Calculated properties

one-shot HSE06 on r2SCAN+rVV10 orbitals and geometries predicts that a vacuum-separated ZrO$_2$ (100) slab containing 8 cation planes and constructed from the tetragonal structure (space group P42/nmc) (indexed on a 3.6 × 3.6 × 5.2 Å cell, with 1 × (O replaced by 2 Cl) on each face per 37 Å² cell) (remark: not checked against measurements; rough, as the bare film leaves this phase) has a total-energy change per oxygen atom of the bare film replaced by 2 Cl, with uptake of HCl and release of H$_2$O (exothermic if negative) of -1.708 eV.